Within rVV10, C₈H₈I₄ in #14 (uniaxially strained by +1% along [010]) is found to have an average electron effective mass of 1.82 m0.